Calculated properties

RS-DDH gives Sc substituting for Zr in MgLa2ZrO6 [P21/c] (1 in 4) a net spin moment of the cell of 1 μB and a largest spin moment on one atom of 0.198 μB.

r²SCAN gives BaSr2AlO [P4/mmm] a theoretical band gap of 0.0 eV.